* orthorhombic Ti3Ru2PdSb3 (Imm2, no. 44): r2SCAN meta-GGA D_calc 7.83 g/cc, energy above the lowest-energy combination of other phases -22 meV per atom, E_coh 4.93 eV atom⁻¹, Fermi-level density of states 0.94 per eV per atom
* orthorhombic Rb4Cu4S5 (Cmmm, no. 65): r2SCAN meta-GGA D_calc 3.92 g/cc, energy above the lowest-energy combination of other phases 42 meV per atom, E_coh 3.36 eV atom⁻¹, Fermi-level density of states 0.51 per eV per atom
* Hg5Al2I2Cl6 (P-1): r2SCAN+D4 D_calc 5.37 g/cc, energy above the lowest-energy combination of other phases 40 meV per atom
* orthorhombic Hf2O(BO3)2 (Immm, no. 71): DFT (PBE) D_calc 5.82 g/cc, energy above the lowest-energy combination of other phases 130 meV per atom, E_coh 7.13 eV atom⁻¹